Q: What does r²SCAN+rVV10 give for a surface Ir atom (bonded to 9 Ir, and to B of the adsorbate; 0.1 Å above the adsorbate-free surface's top heavy atom) beside reacted BCl3 (split into BCl2 (on Ir) and Cl (on Ir)) on adsorbate-free Ir(111) (surface coverage 0.98 nm⁻²) (remark: other products may be lower)?
A: The shortest bond length Ir-Ir is 2.69 Å, the longest bond length Ir-Ir is 2.79 Å and the bond length Ir-B (to the adsorbate) is 1.99 Å.